{"compound": "dissociation of adsorbed C₂H₄ into 2 adsorbed CH₂ on Rh(111)", "method": "r2SCAN+rVV10//rev-vdW-DF2", "remark": "not checked against measurements; the slab's lower magnetic state isn't used", "reaction energy (each species adsorbed separately) [eV]": 0.11}
{"compound": "CO₂* → CO* + O* on Co/Si-terminated CoSi₂(110)", "method": "r2SCAN+rVV10//rev-vdW-DF2", "remark": "not checked against measurements", "reaction energy (each species adsorbed separately) [eV]": -1.50}
{"compound": "bare TiN(100)", "system": "reaction Ru(EtCp)2 → C14H17Ru* + H* (by C-H scission, on the surface's metal atoms; Ru(EtCp)2 = bis(ethylcyclopentadienyl)ruthenium) at a full inhibitor layer of 1,3-dimethylimidazol-2-ylidene (bound by IMe → C5H7N2* + ½ H2; 3.4 per nm²), 1.78 nm² cell", "method": "r2SCAN+rVV10", "remark": "not checked against measurements; other bonds change too", "reaction energy (from the separated reactants to the adsorbed products) [eV]": 0.29}
{"compound": "bare Ru(0001)", "system": "reaction AlMe2(OiPr) → AlMe(OiPr)* + Me* (AlMe2(OiPr) = isopropoxodimethylaluminium) at a full inhibitor layer of butanethiol (bound by BuSH → C4H9S* + ½ H2; 5.7 per nm²), 1.57 nm² cell", "method": "rev-vdW-DF2//r2SCAN+rVV10", "remark": "not checked against measurements; the inhibitors move aside, over an unknown barrier", "reaction energy (from the separated reactants to the adsorbed products) [eV]": 1.72}
{"compound": "H-elimination step cyclo[CCCH₂CHCHCHCHCH₂]* → cyclo[CCCH₂CHCHCHCHCH]* + H* on an IrAl(110) slab with Al/Ir termination", "method": "r2SCAN+rVV10//rev-vdW-DF2", "remark": "not checked against measurements", "reaction energy (each species adsorbed separately) [eV]": 0.28}
{"compound": "amorphous Ta₂O₅ with 4.7×10¹⁴ OH/cm²", "system": "reaction O-H* + Ru(EtCp)2 → O-Ru(EtCp)* + EtCpH (Ru(EtCp)2 = bis(ethylcyclopentadienyl)ruthenium) at a full inhibitor layer of trimethoxy(propyl)silane (bound by Si(nPr)(OMe)3 + H* → SiC5H13O2* + CH4O; 1.6 per nm²), less one molecule per cell,, 1.27 nm² cell", "method": "optB88-vdW//r2SCAN+rVV10", "remark": "not checked against measurements; one patch of a glass that a learned potential made; the slab has a lower form", "reaction energy (from the separated reactants to the adsorbed products) [eV]": -0.78, "reaction energy (from the separated reactants to the separated products) [eV]": 1.41}
{"compound": "otherwise H-covered Si(001)-2×1", "system": "reaction PH2* + H* → PH* + H2(g) (elimination from an adsorbed fragment; the group's H leaves with the other site's H, and its P atom bonds to that site) at neighbouring atoms of two dimers in one row (Ge-PH2 and Ge-H), 2.36 nm² cell", "method": "r2SCAN+rVV10", "remark": "not checked against measurements", "reaction energy (to the separated products) [eV]": 1.40, "reaction energy (to the adsorbed products, before desorption) [eV]": 1.35, "desorption energy of the gaseous product [eV]": 0.05}
{"compound": "*SiI₃OH → *SiI₂OH + *I on t-WSi₂(112) (tetragonal phase, Si-terminated)", "method": "r2SCAN+rVV10//rev-vdW-DF2", "remark": "not checked against measurements", "reaction energy (each species adsorbed separately) [eV]": -1.80}